{"formula": "a-MoO3 surface (4.1 OH nm⁻²) representing the native oxide of molybdenum", "case": "reaction [C2H3O2]* + MoCl5 → Cl* + [C2H3O2]MoCl4* at a full inhibitor layer of acetic acid (bound by AcOH + OH* → C2H3O2* + H2O; 4.1 per nm²), less one molecule per cell,, 1.46 nm² cell", "xc": "r2SCAN+rVV10", "remark": "an unconfirmed saddle; one patch of a glass that a learned potential made; the reference layer relaxed to a lower form", "reacting Mo-O distance at the transition state (shorter of two) [Å]": 2.32, "reacting Mo-O distance at the transition state (longer of two) [Å]": 2.45, "reacting Cl-Mo distance at the transition state (shorter of two) [Å]": 2.45, "reacting Cl-Mo distance at the transition state (longer of two) [Å]": 2.83}